Simulation summary

DFT-r2SCAN run on Al₄Ba (I4/mmm), (100) surface, 11.3 Å slab (remark: doubtful) finished: electronic DOS in a window of about ±0.2 eV centered on the Fermi energy = 0.389 states/eV per atom
DFT-PBEsol run on Al₂CTe (R3m) finished: bulk modulus B = 66 GPa
DFT-PBE run on Ga2AlSb3 (P3m1) finished: cell parameter a = 4.394 Å, cell length c = 10.75 Å
DFT-PBE run on TaNbGeSe (P1) finished: ρ = 9.940 g/cm^3, average nearest-neighbor distance = 2.627 Å, cell parameter a = 4.939 Å, lattice parameter b = 4.939 Å, cell length c = 6.331 Å, average bond length from Nb to its 6 closest atoms = 2.641 Å